Computed values

compound	space group	case	theory	VBM depth below vacuum [eV]
BaSrCrO4 (barium strontium chromium oxide)	P21/m, monoclinic	(100) face, 11.1-Å-thick slab	r2SCAN meta-GGA	3.29